According to r2SCAN, a molybdenum interstitial defect in baddeleyite-type hafnium oxide (net spin 2 μB at charge +2 and 1 μB at charge +1, in a metastable form at charge +1) (remark: the host also self-traps holes; such energies were too low in their lab check) has a vertical transition energy for radiative hole capture, initial charge state +1 of 1.91 eV and an E<sub>abs</sub> for hole photoemission to the valence band from q = +2 (vertical) of 3.59 eV.